DFT results

At the r2SCAN+rVV10//rev-vdW-DF2 level, C<sub>2</sub>H<sub>5</sub> on Mo(321) (remark: the same calculation in rev-vdW-DF2 missed its lab check) shows a formation energy (against CH4(g) and H2(g)) of 0.13 eV.

According to optB88-vdW//rev-vdW-DF2, CH<sub>3</sub>C(CH)CH<sub>2</sub> adsorbed on the Si-terminated (10-11) surface of hexagonal MoSi<sub>2</sub> (remark: the same calculation in rev-vdW-DF2 missed its lab check) has a formation energy (against CH4(g) and H2(g)) of 2.69 eV.